Formula & Symmetry & System & Functional & Remark & Result \\
\hline
hexagonal gallium nitride & - & Ga$_{\mathrm{i}}$-In$_{\mathrm{Ga}}$ associate, energetically preferred configuration in each charge state & HSE & not checked against measurements & lowest principal value of the defect elastic dipole, q = +1, Fermi energy at the valence-band maximum (expansion positive) 22.5 eV; middle eigenvalue of the elastic dipole tensor, charge state +1, E$_{F}$ at the valence band maximum (positive for lattice expansion) 30.4 eV; largest principal value of the elastic dipole tensor in charge state +1 with the Fermi level at the VBM (positive for lattice expansion) 46.3 eV \\
zinc blende boron arsenide & - & V$_{\mathrm{B}}$-C$_{\mathrm{As}}$ associate, energetically preferred configuration in each charge state & DD-r²SCAN & not checked against measurements & lowest eigenvalue of the elastic dipole tensor in charge state 0 (positive for lattice expansion) -15.2 eV; second-largest principal component of the elastic dipole tensor for charge state 0 (positive if the defect expands the lattice) -15.2 eV; largest eigenvalue of the defect force-dipole tensor at charge 0 (positive when the defect expands the lattice) -3.2 eV \\
4H-silicon carbide & - & F$_{\mathrm{i}}$-Al$_{\mathrm{Si}}$ associate, energetically preferred configuration in each charge state & r²SCAN & not checked against measurements & lowest eigenvalue of the elastic dipole tensor in charge state 0 (positive for lattice expansion) 11.7 eV; second-largest principal component of the elastic dipole tensor for charge state 0 (positive if the defect expands the lattice) 12.3 eV; largest eigenvalue of the defect force-dipole tensor at charge 0 (positive when the defect expands the lattice) 30.1 eV \\
corundum (alumina) & - & V$_{\mathrm{Al}}$-Hf$_{\mathrm{Al}}$ associate, energetically preferred configuration in each charge state & DD-r²SCAN & not checked against measurements & lowest principal value of the defect elastic dipole, q = -2, Fermi energy at the valence-band maximum (expansion positive) 19.5 eV; middle eigenvalue of the elastic dipole tensor, charge state -2, E$_{F}$ at the valence band maximum (positive for lattice expansion) 21.2 eV; largest principal value of the elastic dipole tensor in charge state -2 with the Fermi level at the VBM (positive for lattice expansion) 30.9 eV \\
low quartz (silica) & - & Ge$_{\mathrm{Si}}$-F$_{\mathrm{O}}$ associate, energetically preferred configuration in each charge state & HSE & not checked against measurements & lowest principal value of the defect elastic dipole, q = -1, Fermi energy at the valence-band maximum (expansion positive) -1.5 eV; middle eigenvalue of the elastic dipole tensor, charge state -1, E$_{F}$ at the valence band maximum (positive for lattice expansion) -0.6 eV; largest principal value of the elastic dipole tensor in charge state -1 with the Fermi level at the VBM (positive for lattice expansion) 4.6 eV \\
baddeleyite-type hafnium oxide & - & Cu$_{\mathrm{i}}$-Zr$_{\mathrm{Hf}}$ associate, energetically preferred configuration in each charge state & HSE & the supercell may bias an open shell's anisotropy; not checked against measurements & lowest principal value of the defect elastic dipole, q = +2, Fermi energy at the valence-band maximum (expansion positive) 2.7 eV; middle eigenvalue of the elastic dipole tensor, charge state +2, E$_{F}$ at the valence band maximum (positive for lattice expansion) 10.9 eV; largest principal value of the elastic dipole tensor in charge state +2 with the Fermi level at the VBM (positive for lattice expansion) 14.9 eV \\
monoclinic ZrO2 & P21/c & Cl on O's site next to Nb on Zr's site, in its lowest form at each charge & DD-r²SCAN & the supercell may bias an open shell's anisotropy; not checked against measurements & lowest eigenvalue of the elastic dipole tensor in charge state 0 (positive for lattice expansion) -3.4 eV; second-largest principal component of the elastic dipole tensor for charge state 0 (positive if the defect expands the lattice) 4.0 eV; largest eigenvalue of the defect force-dipole tensor at charge 0 (positive when the defect expands the lattice) 18.7 eV \\
zircon (ZrSiO$_{4}$) & - & V$_{\mathrm{O}}$-C$_{\mathrm{O}}$ associate, lowest-energy state along the hop path & GGA-PBEsol & not checked against measurements & lowest principal value of the defect elastic dipole, q = -2, Fermi energy at the valence-band maximum (expansion positive) 5.9 eV; middle eigenvalue of the elastic dipole tensor, charge state -2, E$_{F}$ at the valence band maximum (positive for lattice expansion) 6.4 eV; largest principal value of the elastic dipole tensor in charge state -2 with the Fermi level at the VBM (positive for lattice expansion) 8.7 eV \\
diamond cubic silicon & - & Zn$_{\mathrm{Si}}$-C$_{\mathrm{Si}}$ associate, energetically preferred configuration in each charge state & HSE & the spin is unsure & lowest eigenvalue of the elastic dipole tensor in charge state 0 (positive for lattice expansion) -16.3 eV; second-largest principal component of the elastic dipole tensor for charge state 0 (positive if the defect expands the lattice) -16.3 eV; largest eigenvalue of the defect force-dipole tensor at charge 0 (positive when the defect expands the lattice) -4.9 eV \\
rutile germanium dioxide & - & V$_{\mathrm{Ge}}$-Sb$_{\mathrm{Ge}}$ associate, energetically preferred configuration in each charge state & r²SCAN & not checked against measurements & lowest principal value of the defect elastic dipole, q = -3, Fermi energy at the valence-band maximum (expansion positive) 13.8 eV; middle eigenvalue of the elastic dipole tensor, charge state -3, E$_{F}$ at the valence band maximum (positive for lattice expansion) 18.8 eV; largest principal value of the elastic dipole tensor in charge state -3 with the Fermi level at the VBM (positive for lattice expansion) 25.0 eV \\
zinc-blende ZnS & F-43m & Cl on S's site next to a vacancy of S, in its lowest form at each charge & r²SCAN & the pair may not be bound; not checked against measurements & lowest principal value of the defect elastic dipole, q = +3, Fermi energy at the valence-band maximum (expansion positive) 15.8 eV; middle eigenvalue of the elastic dipole tensor, charge state +3, E$_{F}$ at the valence band maximum (positive for lattice expansion) 16.7 eV; largest principal value of the elastic dipole tensor in charge state +3 with the Fermi level at the VBM (positive for lattice expansion) 16.8 eV \\
diamond (carbon) & - & Mg$_{\mathrm{C}}$-Be$_{\mathrm{C}}$ associate, energetically preferred configuration in each charge state & r²SCAN & - & lowest principal value of the defect elastic dipole, q = -2, Fermi energy at the valence-band maximum (expansion positive) 16.5 eV; middle eigenvalue of the elastic dipole tensor, charge state -2, E$_{F}$ at the valence band maximum (positive for lattice expansion) 39.9 eV; largest principal value of the elastic dipole tensor in charge state -2 with the Fermi level at the VBM (positive for lattice expansion) 39.9 eV \\
Cu2O & Pn-3m & Na on Cu's site next to Zn on Cu's site, in its lowest form at each charge & r²SCAN & not checked against measurements & lowest principal value of the defect elastic dipole, q = +1, Fermi energy at the valence-band maximum (expansion positive) 6.4 eV; middle eigenvalue of the elastic dipole tensor, charge state +1, E$_{F}$ at the valence band maximum (positive for lattice expansion) 7.4 eV; largest principal value of the elastic dipole tensor in charge state +1 with the Fermi level at the VBM (positive for lattice expansion) 8.7 eV \\
hafnium silicate & I4$_{1}$/amd, No. 141 & H$_{\mathrm{i}}$-Al$_{\mathrm{Si}}$ associate, energetically preferred configuration in each charge state & DD-r²SCAN & the supercell may bias an open shell's anisotropy; not checked against measurements & lowest principal value of the defect elastic dipole, q = +1, Fermi energy at the valence-band maximum (expansion positive) 7.0 eV; middle eigenvalue of the elastic dipole tensor, charge state +1, E$_{F}$ at the valence band maximum (positive for lattice expansion) 8.5 eV; largest principal value of the elastic dipole tensor in charge state +1 with the Fermi level at the VBM (positive for lattice expansion) 14.9 eV \\
wurtzite aluminum nitride & P6$_{3}$mc, No. 186 & Ca$_{\mathrm{Al}}$-Be$_{\mathrm{Al}}$ associate, energetically preferred configuration in each charge state & HSE & the pair may not be bound; not checked against measurements & lowest principal value of the defect elastic dipole, q = -2, Fermi energy at the valence-band maximum (expansion positive) -3.0 eV; middle eigenvalue of the elastic dipole tensor, charge state -2, E$_{F}$ at the valence band maximum (positive for lattice expansion) 20.6 eV; largest principal value of the elastic dipole tensor in charge state -2 with the Fermi level at the VBM (positive for lattice expansion) 20.6 eV \\
cubic gallium arsenide & - & Te$_{\mathrm{As}}$-C$_{\mathrm{As}}$ associate, energetically preferred configuration in each charge state & DD-r²SCAN & - & lowest eigenvalue of the elastic dipole tensor in charge state 0 (positive for lattice expansion) -7.3 eV; second-largest principal component of the elastic dipole tensor for charge state 0 (positive if the defect expands the lattice) -7.3 eV; largest eigenvalue of the defect force-dipole tensor at charge 0 (positive when the defect expands the lattice) -5.9 eV \\
wurtzite beryllium oxide & P6$_{3}$mc, No. 186 & Li$_{\mathrm{Be}}$-Li$_{\mathrm{Be}}$ associate, energetically preferred configuration in each charge state & HSEsol & not checked against measurements & lowest principal value of the defect elastic dipole, q = -1, Fermi energy at the valence-band maximum (expansion positive) 4.1 eV; middle eigenvalue of the elastic dipole tensor, charge state -1, E$_{F}$ at the valence band maximum (positive for lattice expansion) 18.8 eV; largest principal value of the elastic dipole tensor in charge state -1 with the Fermi level at the VBM (positive for lattice expansion) 19.0 eV \\
β-Ga2O3 & C2/m & Li on Ga's site next to Zr on Ga's site, in its lowest form at each charge & r²SCAN & the supercell may bias an open shell's anisotropy; not checked against measurements & lowest eigenvalue of the elastic dipole tensor in charge state 0 (positive for lattice expansion) 4.1 eV; second-largest principal component of the elastic dipole tensor for charge state 0 (positive if the defect expands the lattice) 11.0 eV; largest eigenvalue of the defect force-dipole tensor at charge 0 (positive when the defect expands the lattice) 11.3 eV \\
zinc blende aluminum arsenide & - & point defect S$_{\mathrm{i}}$, lowest-energy state along the hop path & r²SCAN & not checked against measurements & lowest eigenvalue of the elastic dipole tensor in charge state 0 (positive for lattice expansion) 3.7 eV; second-largest principal component of the elastic dipole tensor for charge state 0 (positive if the defect expands the lattice) 7.9 eV; largest eigenvalue of the defect force-dipole tensor at charge 0 (positive when the defect expands the lattice) 18.1 eV \\
sinoite (disilicon dinitride oxide) & - & point defect Ni$_{\mathrm{i}}$, lowest-energy state along the hop path & HSE & a rival form or path lies close; not checked against measurements & lowest eigenvalue of the elastic dipole tensor in charge state 0 (positive for lattice expansion) -1.9 eV; second-largest principal component of the elastic dipole tensor for charge state 0 (positive if the defect expands the lattice) 0.1 eV; largest eigenvalue of the defect force-dipole tensor at charge 0 (positive when the defect expands the lattice) 0.9 eV \\
germanium-I & - & Sn$_{\mathrm{Ge}}$-S$_{\mathrm{Ge}}$ associate, energetically preferred configuration in each charge state & DD-r²SCAN & - & lowest principal value of the defect elastic dipole, q = +1, Fermi energy at the valence-band maximum (expansion positive) 4.5 eV; middle eigenvalue of the elastic dipole tensor, charge state +1, E$_{F}$ at the valence band maximum (positive for lattice expansion) 8.7 eV; largest principal value of the elastic dipole tensor in charge state +1 with the Fermi level at the VBM (positive for lattice expansion) 8.7 eV \\
theta-tantalum nitride & - & V$_{\mathrm{Ta}}$-Pd$_{\mathrm{Ta}}$ associate, lowest-energy state along the hop path & r²SCAN & a rival form or path lies close; not checked against measurements & P$_{min}$, lowest principal value of the elastic dipole tensor P$_{ij}$ (P > 0 for expansion) -22.2 eV; second-largest principal component of the elastic dipole tensor (positive if the defect expands the lattice) 1.8 eV; highest principal component of the elastic dipole tensor, P$_{max}$ (positive for expansion of the host) 2.0 eV \\
anatase titanium dioxide & - & point defect N$_{\mathrm{i}}$, lowest-energy state along the hop path & GGA-PBEsol & not checked against measurements & lowest principal value of the defect elastic dipole, q = -1, Fermi energy at the valence-band maximum (expansion positive) 2.6 eV; middle eigenvalue of the elastic dipole tensor, charge state -1, E$_{F}$ at the valence band maximum (positive for lattice expansion) 4.3 eV; largest principal value of the elastic dipole tensor in charge state -1 with the Fermi level at the VBM (positive for lattice expansion) 6.0 eV \\
c-indium oxide & - & Ga$_{\mathrm{In}}$-C$_{\mathrm{O}}$ associate, energetically preferred configuration in each charge state & r²SCAN & the supercell may bias an open shell's anisotropy; not checked against measurements & lowest principal value of the defect elastic dipole, q = +3, Fermi energy at the valence-band maximum (expansion positive) 13.1 eV; middle eigenvalue of the elastic dipole tensor, charge state +3, E$_{F}$ at the valence band maximum (positive for lattice expansion) 16.7 eV; largest principal value of the elastic dipole tensor in charge state +3 with the Fermi level at the VBM (positive for lattice expansion) 26.4 eV \\
ordered Hf$_{0.5}$Zr$_{0.5}$O$_{2}$ & Pc, No. 7 & Y$_{\mathrm{Zr}}$-W$_{\mathrm{Hf}}$ associate, atomically ordered alloy, global-minimum geometry for each charge state q & r²SCAN & the supercell may bias an open shell's anisotropy; not checked against measurements & lowest principal value of the defect elastic dipole, q = -1, Fermi energy at the valence-band maximum (expansion positive) 1.7 eV; middle eigenvalue of the elastic dipole tensor, charge state -1, E$_{F}$ at the valence band maximum (positive for lattice expansion) 6.3 eV; largest principal value of the elastic dipole tensor in charge state -1 with the Fermi level at the VBM (positive for lattice expansion) 9.9 eV \\
calcium fluoride & Fm$\bar{3}$m, No. 225 & V$_{\mathrm{Ca}}$-Sc$_{\mathrm{Ca}}$ associate, lowest-energy state along the hop path & r²SCAN & not checked against measurements & lowest principal value of the defect elastic dipole, q = -1, Fermi energy at the valence-band maximum (expansion positive) -0.6 eV; middle eigenvalue of the elastic dipole tensor, charge state -1, E$_{F}$ at the valence band maximum (positive for lattice expansion) 1.3 eV; largest principal value of the elastic dipole tensor in charge state -1 with the Fermi level at the VBM (positive for lattice expansion) 1.7 eV \\